DFT results

PdLaSbO6 [P312]
functional: Boltzmann equation in r²SCAN
Wigner coherence term as a fraction of the total lattice thermal conductivity at 300 K (r2SCAN, Boltzmann transport): 1.64 %
ratio of largest to smallest principal lattice thermal conductivity at 300 K from the phonon Boltzmann equation at the r²SCAN level: 1.41
lowest principal lattice thermal conductivity at 300 K from the phonon Boltzmann equation with r2SCAN force constants: 7.09 W/m-K
average phonon linewidth-to-frequency ratio at 300 K from the Boltzmann transport equation with r2SCAN: 0.85 %
average κL (r2SCAN, 300 K): 9.02 W/m-K

1T-HfTe2 [P-3m1]
functional: r²SCAN with spin-orbit coupling
Eg (r2SCAN+SOC): 0.00 eV